Formula & Symmetry & Method & Result \\
\hline
Al$_{2}$Ga$_{3}$TlSb$_{6}$ & P3m1 & PBEsol & C$_{44}$ 20.87 GPa; Poisson's ratio (Hill) 0.272; longitudinal sound speed in the polycrystalline material 3.897 km s⁻¹; aggregate shear-wave velocity V$_{S}$ 2.182 km s⁻¹; Debye temperature (elastic) 232.6 K \\
Ag$_{4}$O$_{3}$ & I4$_{1}$/amd & r2SCAN & lowest optical phonon frequency at Γ (imaginary shown as negative) -85.19 cm-1 \\